DFT results

formula & symmetry & case & theory & computed bandgap [eV] \\
\hline
Ag₃AsK₃Sb & R3m & at 3 GPa & HSE06 hybrid DFT & 1.7 \\
ZrV₂WN₂ (zirconium vanadium tungsten nitride) & Pmma & - & HSE12s & 0.0 \\